Simulation summary

Y4HfN5 (space group C2/m) (partner: Cu(001), face: (1 0 1)) was studied in r²SCAN+rVV10, where its work of adhesion to Cu(001) by r2SCAN+rVV10 equals 2.01 J/m².